Simulation summary

compound; system; functional; remark; log10 of the net rate per site in s⁻¹ at 150 °C, for this reaction in the absence of competing ones; log10 of the net rate per site in s⁻¹ at 250 °C, for this reaction in the absence of competing ones; log10 of the net rate per site in s⁻¹ at 350 °C, for this reaction in the absence of competing ones; log10 of the net rate per site in s⁻¹ at 450 °C, for this reaction in the absence of competing ones
amorphous SiO2 with 4.1 OH per nm²; reaction Ru(tmm)(CO)3 → Ru(tmm)(CO)2* + CO (Ru(tmm)(CO)3 = tricarbonyl(trimethylenemethane)ruthenium), 1.45 nm² cell, gas at 10 Pa; transition-state theory on rev-vdW-DF2//r2SCAN+rVV10; "this method missed its lab check on sticking probabilities; one patch of a glass that a learned potential made; the adsorbed and transition states count from slightly different forms of the surface; the saddle may be that of another motion; the slab has a lower form; with estimated vibrations"; -15.0; -12.5; -10.7; -9.4